Computed values

Crystal & Symmetry & Theory & Splitting of the top two valence bands [eV] \\
\hline
Ga₄Na₃RbSe₆ & C2/m, No. 12 & r2SCAN+rVV10 & 0.65 \\